Within DFT (r2SCAN), Ag2HgSnS2Se2 (space group #42) (remark: doubtful) is found to have an extinction coefficient k at 589 nm of 0.760.
Within hybrid DFT (HSE06), AgSnTlS3 (space group Cmcm) (+1.6% biaxial strain in the (001) plane, other dimensions held) (remark: doubtful) is found to have an extinction coefficient k at 589 nm of 0.465.
Within r²SCAN+D4, ordered Cd0.2Hg0.6Mg0.2Se (space group #44) (at 4.5 GPa) (remark: doubtful) is found to have an extinction coefficient k at 589 nm of 0.429 and an index of refraction n for 193 nm light of 2.222.
BeHg3Se2Te2 (space group #25) was studied in DFT (PBEsol) (remark: doubtful: two programs disagree under PBEsol), where its extinction coefficient k at 589 nm equals 1.178.
ordered W0.75Mo0.25O3 (space group #107) (+2.4% uniaxial strain along [100], other dimensions held) was studied in hybrid DFT (HSE06) (remark: doubtful), where its extinction coefficient k at 589 nm equals 0.022.
Mg2GeO4 (space group C2/m) (on the lattice of Mg2SnO4) was studied in hybrid DFT (HSE06), where its extinction coefficient k at 589 nm equals 0.000.
Within PBE0-1/3, Li4CdN2 (space group C2/m) (-1.2% biaxial strain in the (0001) plane) (remark: doubtful) is found to have an extinction coefficient k at 589 nm of 0.000.
V2MoGe2Si4 (space group #5) (at 6 GPa) was studied in DFT (PBEsol) (remark: doubtful: two programs disagree under PBEsol), where its extinction coefficient k at 589 nm equals 2.425.
Mn3Ta5 (space group #123) was studied in DFT (PBEsol) (remark: doubtful), where its extinction coefficient k at 589 nm equals 4.405.
W3NbAl2N2 (space group #156) was studied in DFT (PBEsol) (remark: doubtful: two programs disagree under PBEsol), where its extinction coefficient k at 589 nm equals 2.565.
ordered AgCNTe0.75S0.25 (space group #6) was studied in evGW0@r²SCAN (remark: doubtful), where its extinction coefficient k at 589 nm equals 0.000.
Within hybrid DFT (HSE06), CaReF6 (space group #148) (-1.6% uniaxial strain along [0001]) is found to have an extinction coefficient k at 589 nm of 0.000.